{"formula": "hydroxylated m-ZrO2(-111) slab with 4.5 bridge-bonded OH per nm² of surface", "case": "surface O atom (bonded to 2 H and Zr; donating an H bond to O, donating an H bond to S; 0.6 Å above the adsorbate-free surface's top heavy atom) beside reacted H2S (split into SH (on Zr) and H (on O)), coverage 0.75 per nm²", "xc": "r2SCAN+rVV10", "remark": "other products may be lower", "O–H bond length [Å]": 0.98, "O–Zr bond length [Å]": 2.34, "H-bond distance between its own H and the accepting O atom [Å]": 2.01, "H-bond distance between its own H and the accepting S atom [Å]": 2.39}
{"formula": "elementary step RuCl2(CO)3* + B* → RuCl(CO)3* + BCl* on Ru(0001)", "xc": "harmonic transition-state theory on RPBE//rev-vdW-DF2", "log10 k_fwd (s⁻¹ per site, unit coverages) at 200 °C": 3.3, "log10 k_fwd (s⁻¹ per site, unit coverages) at 300 °C": 4.8, "log10 k_fwd (s⁻¹ per site, unit coverages) at 400 °C": 5.8, "log10 of the reverse reaction rate per site in s⁻¹ at unit coverages and 300 °C": 0.0}
{"formula": "a-SiO2 (4.1 OH/nm²)", "case": "reaction [C6H4N3]* + Mo(CO)6 → [C6H4N3]Mo(CO)5* + CO at a full inhibitor layer of benzotriazole (bound by benzotriazole + OH* → C6H4N3* + H2O; 2.1 per nm²), 1.45 nm² cell", "xc": "ωB97M-V//r2SCAN+rVV10", "remark": "not checked against measurements; an unconfirmed saddle; one patch of a glass that a learned potential made; the slab has a lower form", "apparent barrier (transition state vs. separated reactants) [eV]": 0.78, "Ea from the adsorbed state [eV]": 1.56}
{"formula": "amorphous In-Ga oxide (In:Ga = 1:2)", "case": "In atom (with a share of the trapped electrons; neighbours O at 2.11, 2.17, 2.19, 2.24 and 2.27 Å; nearest metal In at 2.75 Å; 6.0 Å from the defect) at an O vacancy holding one H (charge -1; as H on metal; the missing O was bonded to 4 Ga; nearest metals Ga at 1.7 Å, Ga at 2.0 Å, Ga at 2.2 Å, Ga at 2.2 Å and Ga at 3.3 Å)", "xc": "r2SCAN ΔSCF", "remark": "not checked against measurements; a learned potential made the glass; it may ionize in a larger cell; metals trap two of the electrons, and in HSE06 such forms are almost never as stable as charge +1; without the cell's charged background, about 0.2 eV higher per unit of positive charge", "In 3d core-level shift (CLS) from the mean In binding energy in the pristine film [eV]": -0.98}
{"formula": "a 5-atom Mn cluster on Cu(111)", "case": "unreacted with the surface", "xc": "r2SCAN+rVV10", "remark": "this method missed its lab check", "energy of the heaped or upright form less the flat-lying form [eV]": 0.73}
{"formula": "hydrogenated amorphous silicon carbonitride (SiCN:H) with 21% H (modelled as Si46N32C26H28)", "case": "reaction Si-H + HF → Si-F + H2 of one molecule with one Si-H bond, at one 1.49 Å bond picked for a low transition state, with the attacked Si bonded to 1 H, 1 N and 2 C, and the leaving H to 1 Si", "xc": "transition-state theory on r2SCAN+rVV10", "remark": "not checked against measurements; the glass is a bond-switching model; other bonds change too; this glass's gap and easiest reactions may be those of defects; the highest of 2 saddles; a higher saddle may lie on the way; no tunnelling or back reaction", "decadic logarithm of the rate coefficient in s⁻¹ for a molecule in the site neighbouring the bond at 400 °C": 7.9, "log10(r/s⁻¹) for the per-bond rate r at 400 °C and an equilibrium gas pressure of 1 bar": 4.0, "decadic logarithm of the rate coefficient in s⁻¹ for a molecule in the site neighbouring the bond at 900 °C": 10.0, "log10(r/s⁻¹) for the per-bond rate r at 900 °C and an equilibrium gas pressure of 1 bar": 4.8}
{"formula": "IGZO", "sg": "No. 160", "case": "Na_Zn center, ordered model, charge -1, no free-carrier scattering, averaged over directions", "xc": "r2SCAN + T-matrix and Boltzmann transport", "remark": "this method missed its lab check on dopants that give free carriers; the defect's scattering is probably a little low; the change in the bonds probably reaches beyond the atoms calculated; the real, disordered material conducts heat much less well", "κph (T = 300 K, n_def = 1 × 10¹⁷ cm⁻³) [W m⁻¹ K⁻¹]": 24.8, "lattice thermal conductivity at room temperature for a defect concentration of 1 × 10¹⁸ cm⁻³ [W m⁻¹ K⁻¹]": 24.7, "κL at room temperature with 1 × 10¹⁹ defects/cm³ [W m⁻¹ K⁻¹]": 24.5, "lattice thermal conductivity at room temperature for a defect concentration of 1 × 10²⁰ cm⁻³ [W m⁻¹ K⁻¹]": 22.8, "lattice part of the thermal conductivity at room temperature with 1 × 10²¹ defects per cm³ [W m⁻¹ K⁻¹]": 15.8}
{"formula": "the reactant complex of the gas-phase abstraction CoCl2 + SiH3 → CoCl + SiH3Cl", "case": "triplet", "xc": "r2SCAN-D4//ωB97X-D3(BJ)", "remark": "not checked against measurements", "enthalpy change from the free reactants at 298 K [kJ mol⁻¹]": -156.2}